{"compound": "Cs2TlBiTe3", "space_group": "P213", "method": "r²SCAN+rVV10", "mass per unit volume [g/cm^3]": 5.74, "atomization energy per atom [eV/atom]": 2.75}
{"compound": "ZrTiMoO7 (zirconium titanium molybdenum oxide)", "space_group": "P2_1/c", "method": "r²SCAN+rVV10", "mass per unit volume [g/cm^3]": 4.83, "energy relative to competing phases [meV/atom]": 61, "atomization energy per atom [eV/atom]": 6.62}
{"compound": "RbFeAs2O7", "space_group": "P2_1/c", "method": "r²SCAN+U", "mass per unit volume [g/cm^3]": 4.04, "energy relative to competing phases [meV/atom]": -35}
{"compound": "Er2TiTa2Si4 (erbium titanium tantalum silicide)", "space_group": "Pnma", "method": "r²SCAN", "mass per unit volume [g/cm^3]": 9.02, "energy relative to competing phases [meV/atom]": 19, "DOS(EF) [per eV per atom]": 0.51}